Simulation summary

## CrGeKSe₃ [P2₁/m]
r2SCAN+rVV10 shifted to the HSE06 gap results
static refractive index n(0): 3.01
high-frequency dielectric constant: 9.06
real refractive index (589 nm): 3.60
optical anisotropy Δn in the long-wavelength limit: 0.828
589 nm birefringence: 1.538
optical absorption edge at 1 μm⁻¹ (direct transitions only): 1.35 eV

## CaCu₂Mg [R-3m]
r2SCAN results
Ca 3d contribution to N(E_F) in states per eV per Ca atom: 0.46
Cu 3d contribution to N(E_F) in states per eV per Cu atom: 0.056